Calculated properties

compound; symmetry; functional; result
Pt₃Zn₃Ga; R3̄m, rhombohedral; r²SCAN; "dNN(Pt–Ga) 2.60 angstrom; dNN(Pt–Zn) 2.60 angstrom"
LaMgCu₂Si₂; P3̄m1, trigonal; r²SCAN; "dNN(Cu–Si) 2.41 angstrom; dNN(Mg–Cu) 2.69 angstrom; dNN(La–Si) 3.14 angstrom"
KLaAg2Sb2; P-3m1; r²SCAN+rVV10; "dNN(Ag–Sb) 2.74 angstrom; dNN(La–Sb) 3.35 angstrom; dNN(K–Ag) 3.64 angstrom"
EuPd₂Cu₃; P6/mmm, hexagonal; r²SCAN; "nearest-neighbour Cu–Cu distance 2.59 angstrom; dNN(Pd–Cu) 2.59 angstrom; dNN(Eu–Pd) 2.99 angstrom"
CaNi₄P₂; R3̄m, rhombohedral; r²SCAN; "dNN(Ni–P) 2.22 angstrom; dNN(Ca–P) 3.03 angstrom"
Pt₆In₅B₂; P6̄2m, hexagonal; r²SCAN; "dNN(Pt–B) 2.19 angstrom; dNN(Pt–In) 2.72 angstrom"
HfPdAg; P4/nmm; r²SCAN; "dNN(Hf–Pd) 2.76 angstrom; nearest-neighbour Ag–Ag distance 2.84 angstrom"
Na₃Rh₃PuS₈; R3̄m, rhombohedral; r²SCAN; "dNN(Rh–S) 2.39 angstrom; dNN(Pu–S) 2.66 angstrom; dNN(Na–S) 2.87 angstrom"
RbHgInCl4; P21/m; r²SCAN+rVV10; "dNN(In–Cl) 2.36 angstrom; dNN(Hg–Cl) 3.36 angstrom; dNN(Rb–Cl) 3.41 angstrom"
KCuF4; P21/c; r²SCAN; "dNN(Cu–F) 1.76 angstrom; dNN(K–F) 2.67 angstrom"
Tl4SeI2; Pbam; r²SCAN+rVV10; "dNN(Tl–Se) 3.03 angstrom; dNN(Tl–I) 3.42 angstrom"
PbMn₅Cl₁₂; C2/m, monoclinic; r²SCAN+U+rVV10; "dNN(Mn–Cl) 2.54 angstrom; dNN(Pb–Cl) 2.85 angstrom"
TlBaSCl; R3m, rhombohedral; r²SCAN+rVV10; "dNN(Ba–S) 3.09 angstrom; dNN(Tl–S) 3.09 angstrom; dNN(Ba–Cl) 3.10 angstrom"
BaSnSb; P4/nmm, tetragonal; r²SCAN+rVV10; "dNN(Sn–Sb) 2.74 angstrom; dNN(Ba–Sb) 3.45 angstrom"
Ta₆Ni₁₆Ge₇; Fm3̄m, cubic; r²SCAN; "dNN(Ni–Ge) 2.30 angstrom; dNN(Ta–Ni) 2.69 angstrom"
Nb₂AuC; P6₃/mmc, hexagonal; r²SCAN; "dNN(Nb–C) 2.18 angstrom; dNN(Nb–Au) 2.91 angstrom"
Rb₃Na₂CeF₉; P3̄m1, trigonal; r²SCAN; "dNN(Ce–F) 2.16 angstrom; dNN(Na–F) 2.20 angstrom; dNN(Rb–F) 2.70 angstrom"
Mg₁₄SnSb; P6̄m2, hexagonal; r²SCAN; "nearest-neighbour Mg–Mg distance 3.13 angstrom; dNN(Mg–Sb) 3.17 angstrom; dNN(Mg–Sn) 3.17 angstrom"
Mg15In4Sn; P4/mmm; r²SCAN; "dNN(Mg–In) 3.15 angstrom; nearest-neighbour Mg–Mg distance 3.15 angstrom; dNN(Mg–Sn) 3.15 angstrom"
Ca₂Mg₅Au₃; Cmc2₁, orthorhombic; r²SCAN; "dNN(Mg–Au) 2.72 angstrom; dNN(Ca–Au) 2.98 angstrom"
La₄Pd₂Au₅; P2/m, monoclinic; r²SCAN; "nearest-neighbour Pd–Pd distance 2.67 angstrom; dNN(Pd–Au) 2.73 angstrom; nearest-neighbour Au–Au distance 2.87 angstrom; dNN(La–Pd) 3.02 angstrom"
HfTiGe₄; Amm2, orthorhombic; r²SCAN; "nearest-neighbour Ge–Ge distance 2.56 angstrom; dNN(Ti–Ge) 2.70 angstrom; dNN(Hf–Ge) 2.74 angstrom"
PtGe₂Te₂S₂; C2/m, monoclinic; r²SCAN+rVV10; "dNN(Ge–S) 2.33 angstrom; dNN(Pt–Ge) 2.50 angstrom; dNN(Pt–Te) 2.65 angstrom"
CaPu2I6; C2/m; r²SCAN+rVV10; "dNN(Ca–I) 3.13 angstrom; dNN(Pu–I) 3.18 angstrom"